DFT results

Task: estimate the LDA result for a neutral Mo-on-V antisite (site 1 of 2) in V2TiMoS8 (Pmm2) (24-atom cell).
Answer: D(E) averaged from about 0.4 eV below to about 0.4 eV above EF 0.588 states/eV per atom, net magnetic moment of the simulation cell (spin only) 0.001 μB and highest spin magnetic moment among all atomic sites 0.001 μB

Task: estimate the HSE03 result for Nb_Hf in CaY2HfP4 (No. 10) (1 in 4).
Answer: D(E) averaged from about 0.4 eV below to about 0.4 eV above EF 0.138 states/eV per atom

Q: What does GGA-PBEsol give for CdMo11Ir4 (I41/amd) (far pair)?
A: The D(E) averaged from about 0.4 eV below to about 0.4 eV above EF is 1.052 states/eV per atom.

Task: estimate the r²SCAN result for Hf4FeZn3 (No. 123).
Answer: D(E) averaged from about 0.4 eV below to about 0.4 eV above EF 0.458 states/eV per atom, spin polarization ratio near the Fermi energy 13.13 % and highest spin magnetic moment among all atomic sites 1.469 μB

Task: estimate the GGA-PBEsol result for Sb_Sn in NbNiSn (No. 194) (1 in 12).
Answer: D(E) averaged from about 0.4 eV below to about 0.4 eV above EF 0.864 states/eV per atom

Task: estimate the HISS result for neutral Ti_Pd in TiPdAl (No. 194) (36-atom cell).
Answer: D(E) averaged from about 0.4 eV below to about 0.4 eV above EF 0.454 states/eV per atom

Q: What does r²SCAN give for Lu_Y (next to 6 Zn) in YZnSn (No. 194) (1 in 12)?
A: The D(E) averaged from about 0.4 eV below to about 0.4 eV above EF is 0.170 states/eV per atom.

Q: What does GGA-PBEsol give for neutral Sc_Co in Sc3CoAu2 (No. 123) (24-atom cell)?
A: The D(E) averaged from about 0.4 eV below to about 0.4 eV above EF is 0.840 states/eV per atom, the net magnetic moment of the simulation cell (spin only) is 0.000 μB and the highest spin magnetic moment among all atomic sites is 0.000 μB.

Q: What does r²SCAN give for Y2Pd5PtSi (Cm)?
A: The D(E) averaged from about 0.4 eV below to about 0.4 eV above EF is 0.323 states/eV per atom.

Q: What does r2SCAN+rVV10 give for Pb_Ge (site 1 of 2) in Ge3Te4 (No. 166) (1 in 12)?
A: The D(E) averaged from about 0.4 eV below to about 0.4 eV above EF is 0.502 states/eV per atom.

Q: What does MVS give for Bi_Te in ordered HfSe1.5Te0.5 (No. 12) (1 in 4)?
A: The D(E) averaged from about 0.4 eV below to about 0.4 eV above EF is 0.136 states/eV per atom.

Q: What does r²SCAN give for Pd substituting for Au (5-fold site) in Sr2Au3Ga4Bi (C222) (1 in 9)?
A: The D(E) averaged from about 0.4 eV below to about 0.4 eV above EF is 0.373 states/eV per atom.

Q: What does r²SCAN give for Ti_Nb in HfNb2C3 (No. 164) (1 in 8)?
A: The D(E) averaged from about 0.4 eV below to about 0.4 eV above EF is 0.273 states/eV per atom.

Q: What does GGA-PBEsol give for a neutral Ga-on-Y antisite in Y4PdGa12 (Im-3m) (34-atom cell)?
A: The D(E) averaged from about 0.4 eV below to about 0.4 eV above EF is 0.305 states/eV per atom.

Q: What does GGA-PBEsol give for neutral V_Al in MoCuAl2 (No. 65) (32-atom cell)?
A: The D(E) averaged from about 0.4 eV below to about 0.4 eV above EF is 0.444 states/eV per atom.

Task: estimate the GGA-PBEsol result for Pt_Ir (site 1 of 2) in W2Ir3Co3 (No. 38) (1 in 12).
Answer: D(E) averaged from about 0.4 eV below to about 0.4 eV above EF 0.733 states/eV per atom, spin polarization ratio near the Fermi energy -0.73 %, net magnetic moment of the simulation cell (spin only) 5.168 μB and highest spin magnetic moment among all atomic sites 0.693 μB

Q: What does r2SCAN+SOC give for Sb substituting for As (4-fold site) in Ca2Ni4PAs3 (C222) (1 in 9)?
A: The D(E) averaged from about 0.4 eV below to about 0.4 eV above EF is 0.560 states/eV per atom.

Task: estimate the LDA result for Sb_Sn (site 3 of 5) in Si6GeSn5 (No. 8) (1 in 15).
Answer: D(E) averaged from about 0.4 eV below to about 0.4 eV above EF 0.169 states/eV per atom

Q: What does r²SCAN give for PdAu (No. 12)?
A: The D(E) averaged from about 0.4 eV below to about 0.4 eV above EF is 0.849 states/eV per atom.

Task: estimate the vdW-DF result for Sc5TiIn6 (No. 71).
Answer: D(E) averaged from about 0.4 eV below to about 0.4 eV above EF 0.805 states/eV per atom, spin polarization ratio near the Fermi energy 1.95 % and highest spin magnetic moment among all atomic sites 1.290 μB

Q: What does LDA give for UPTe (No. 139)?
A: The D(E) averaged from about 0.4 eV below to about 0.4 eV above EF is 2.092 states/eV per atom, the spin polarization ratio near the Fermi energy is 57.30 % and the highest spin magnetic moment among all atomic sites is 1.233 μB.
As measured, it has an ordered moment of 1.4 μB (UGeTe type, for U).

Task: estimate the BEEF-vdW result for ordered Ta0.5Nb0.5Cr2 (No. 119).
Answer: D(E) averaged from about 0.4 eV below to about 0.4 eV above EF 1.111 states/eV per atom

Task: estimate the r2SCAN+D3(BJ) result for As_S (site 3 of 3) in TiPtS3Te (No. 156) (16.7% As).
Answer: D(E) averaged from about 0.4 eV below to about 0.4 eV above EF 0.457 states/eV per atom

Task: estimate the r2SCAN+rVV10 result for Y2NiAl8 (No. 123).
Answer: D(E) averaged from about 0.4 eV below to about 0.4 eV above EF 0.289 states/eV per atom